First-principles data

## reaction 3/2 [RhCl3]2(g) + 7 SiH4(g) → Rh3Si4(s) + 3 SiHCl3(g) + 25/2 H2(g)
rev-vdW-DF2 results
remark: this method missed its lab check, putting depositions too far uphill
ΔE$_{rxn}$ (electronic): -18.00 eV
Δ$_r$G at 200 °C, p$_i$ = 1 bar for every gas: -21.43 eV
Δ$_r$G at 300 °C, p$_i$ = 1 bar for every gas: -22.07 eV
Δ$_r$G at 400 °C, p$_i$ = 1 bar for every gas: -22.73 eV

## reaction NiCp(NO)(g) + 4 SiH2I2(g) → NiSi2(s) + CpH(g) + 2 SiI4(g) + 7/2 H2(g) + NO(g)
r2SCAN+rVV10//rev-vdW-DF2 results
remark: this method missed its lab check, putting depositions too far uphill
ΔE$_{rxn}$ (electronic): -0.50 eV
Δ$_r$G at 200 °C, p$_i$ = 1 bar for every gas: -1.65 eV
Δ$_r$G at 300 °C, p$_i$ = 1 bar for every gas: -1.87 eV
Δ$_r$G at 400 °C, p$_i$ = 1 bar for every gas: -2.10 eV

## reaction Co(tmeda)Cl2(g) + 3 SiH4(g) → CoSi2(s) + tmeda(g) + SiCl2(g) + 6 H2(g), tmeda: tetramethylethylenediamine
RPBE//rev-vdW-DF2 results
remark: this method missed its lab check, putting depositions too far uphill
ΔE$_{rxn}$ (electronic): -0.84 eV
Δ$_r$G at 200 °C, p$_i$ = 1 bar for every gas: -3.31 eV
Δ$_r$G at 300 °C, p$_i$ = 1 bar for every gas: -3.76 eV
Δ$_r$G at 400 °C, p$_i$ = 1 bar for every gas: -4.22 eV

## the reaction [RuCl2(CO)3]2(g) + 5/3 Si3H8(g) → Ru2Si3(s) + 2 SiCl2(g) + 6 CO(g) + 20/3 H2(g)
r2SCAN+rVV10//rev-vdW-DF2 results
remark: this method missed its lab check, putting depositions too far uphill
ΔE$_{rxn}$ (electronic): 3.14 eV
Δ$_r$G at 200 °C, p$_i$ = 1 bar for every gas: -4.94 eV
Δ$_r$G at 300 °C, p$_i$ = 1 bar for every gas: -6.46 eV
Δ$_r$G at 400 °C, p$_i$ = 1 bar for every gas: -7.97 eV

## Ru(CH$_2$CHCHCH$_2$)(CO)$_3$(g) + 11 N$_2$O(g) → Ru(s) + 7 CO$_2$(g) + 3 H$_2$(g) + 11 N$_2$(g)
r2SCAN+rVV10//rev-vdW-DF2 results
remark: this method missed its lab check, putting depositions too far uphill
ΔE$_{rxn}$ (electronic): -27.13 eV
Δ$_r$G at 200 °C, p$_i$ = 1 bar for every gas: -33.86 eV
Δ$_r$G at 300 °C, p$_i$ = 1 bar for every gas: -35.06 eV
Δ$_r$G at 400 °C, p$_i$ = 1 bar for every gas: -36.28 eV

## reaction Ti(CH3CH(CH3)O)4(g) + 4 SiHCl3(g) → TiSi2(s) + 2 SiCl4(g) + 4 CH3C(CH3)O(g) + 2 H2(g) + 4 HCl(g)
r2SCAN+rVV10//rev-vdW-DF2 results
remark: this method missed its lab check, putting depositions too far uphill
ΔE$_{rxn}$ (electronic): 9.32 eV
Δ$_r$G at 200 °C, p$_i$ = 1 bar for every gas: 3.79 eV
Δ$_r$G at 300 °C, p$_i$ = 1 bar for every gas: 2.80 eV
Δ$_r$G at 400 °C, p$_i$ = 1 bar for every gas: 1.81 eV

## reaction MoO2(acac)2(g) → Mo(s) + 2 C2H2(g) + 6 CO(g) + 5 H2(g), acac: acetylacetonate
optB88-vdW//rev-vdW-DF2 results
remark: this method missed its lab check, putting depositions too far uphill
ΔE$_{rxn}$ (electronic): 15.02 eV
Δ$_r$G at 200 °C, p$_i$ = 1 bar for every gas: 5.06 eV
Δ$_r$G at 300 °C, p$_i$ = 1 bar for every gas: 3.32 eV
Δ$_r$G at 400 °C, p$_i$ = 1 bar for every gas: 1.58 eV

## reaction Rh(EtCp)(cod)(g) + 81/2 H2O2(g) → Rh(s) + 15 CO2(g) + 51 H2O(g), cod: 1,5-cyclooctadiene
optB88-vdW//rev-vdW-DF2 results
remark: this method missed its lab check, putting depositions too far uphill
ΔE$_{rxn}$ (electronic): -124.42 eV
Δ$_r$G at 200 °C, p$_i$ = 1 bar for every gas: -141.39 eV
Δ$_r$G at 300 °C, p$_i$ = 1 bar for every gas: -144.74 eV
Δ$_r$G at 400 °C, p$_i$ = 1 bar for every gas: -148.00 eV

## reaction 5 Al(C2H5)3(g) + TiI4(g) → TiAl(s) + 4 Al(C2H5)2I(g) + 7/2 C2H4(g) + 7/2 C2H6(g)
RPBE//rev-vdW-DF2 results
remark: this method missed its lab check, putting depositions too far uphill
ΔE$_{rxn}$ (electronic): -0.94 eV
Δ$_r$G at 200 °C, p$_i$ = 1 bar for every gas: -4.16 eV
Δ$_r$G at 300 °C, p$_i$ = 1 bar for every gas: -4.80 eV
Δ$_r$G at 400 °C, p$_i$ = 1 bar for every gas: -5.41 eV

## reaction Mo((CH3)3CN)2(N(CH3)2)2(g) + Si2Cl6(g) + 4 H2(g) → MoSi2(s) + 2 CH3C(CH2)CH3(g) + 2 CH3NCH2(g) + 6 HCl(g) + 2 NH3(g)
RPBE//rev-vdW-DF2 results
remark: this method missed its lab check, putting depositions too far uphill
ΔE$_{rxn}$ (electronic): 3.62 eV
Δ$_r$G at 200 °C, p$_i$ = 1 bar for every gas: -1.09 eV
Δ$_r$G at 300 °C, p$_i$ = 1 bar for every gas: -2.03 eV
Δ$_r$G at 400 °C, p$_i$ = 1 bar for every gas: -2.97 eV

## reaction Ru(chd)(CO)3(g) + SiHCl3(g) → RuSi(s) + C6H6(g) + 3 CO(g) + 3 HCl(g), chd: 1,3-cyclohexadiene
optB88-vdW//rev-vdW-DF2 results
remark: this method missed its lab check, putting depositions too far uphill
ΔE$_{rxn}$ (electronic): 3.83 eV
Δ$_r$G at 200 °C, p$_i$ = 1 bar for every gas: 0.12 eV
Δ$_r$G at 300 °C, p$_i$ = 1 bar for every gas: -0.57 eV
Δ$_r$G at 400 °C, p$_i$ = 1 bar for every gas: -1.25 eV

## reaction TaCp(CO)4(g) + 3/2 [AlI3]2(g) + 5 H2(g) → Al3Ta(s) + CpH(g) + 4 CO(g) + 9 HI(g)
RPBE//rev-vdW-DF2 results
remark: this method missed its lab check, putting depositions too far uphill
ΔE$_{rxn}$ (electronic): 11.11 eV
Δ$_r$G at 200 °C, p$_i$ = 1 bar for every gas: 6.04 eV
Δ$_r$G at 300 °C, p$_i$ = 1 bar for every gas: 5.09 eV
Δ$_r$G at 400 °C, p$_i$ = 1 bar for every gas: 4.15 eV

## reaction Ni(acac)2(g) + 5 AlH(CH3)2(g) → NiAl3(s) + 2 AlH2(acac)(g) + 2/7 CH2CCHCCH(g) + 29/14 H2(g) + 60/7 CH3(g), acac: acetylacetonate
optB88-vdW//rev-vdW-DF2 results
remark: this method missed its lab check, putting depositions too far uphill
ΔE$_{rxn}$ (electronic): 10.53 eV
Δ$_r$G at 200 °C, p$_i$ = 1 bar for every gas: 5.74 eV
Δ$_r$G at 300 °C, p$_i$ = 1 bar for every gas: 4.93 eV
Δ$_r$G at 400 °C, p$_i$ = 1 bar for every gas: 4.13 eV

## reaction Ir(MeCp)(cod)(g) + 14 NH3(g) → Ir(s) + 14 HCN(g) + 47/2 H2(g), cod: 1,5-cyclooctadiene
RPBE//rev-vdW-DF2 results
remark: this method missed its lab check, putting depositions too far uphill
ΔE$_{rxn}$ (electronic): 27.96 eV
Δ$_r$G at 200 °C, p$_i$ = 1 bar for every gas: 7.86 eV
Δ$_r$G at 300 °C, p$_i$ = 1 bar for every gas: 4.80 eV
Δ$_r$G at 400 °C, p$_i$ = 1 bar for every gas: 1.69 eV

## the reaction Ir(CH2CHCH2)3(g) + AlI3(g) + 3/2 H2(g) → IrAl(s) + 3 CH3CHCH2(g) + 3/2 I2(g)
rev-vdW-DF2 results
remark: this method missed its lab check, putting depositions too far uphill
ΔE$_{rxn}$ (electronic): -1.37 eV
Δ$_r$G at 200 °C, p$_i$ = 1 bar for every gas: -2.24 eV
Δ$_r$G at 300 °C, p$_i$ = 1 bar for every gas: -2.46 eV
Δ$_r$G at 400 °C, p$_i$ = 1 bar for every gas: -2.67 eV

## reaction 4 IrSi(s) + SiH4(g) → Ir4Si5(s) + 2 H2(g)
rev-vdW-DF2 results
remark: not checked against measurements
ΔE$_{rxn}$ (electronic): -0.71 eV
Δ$_r$G at 200 °C, p$_i$ = 1 bar for every gas: -1.12 eV
Δ$_r$G at 300 °C, p$_i$ = 1 bar for every gas: -1.20 eV
Δ$_r$G at 400 °C, p$_i$ = 1 bar for every gas: -1.28 eV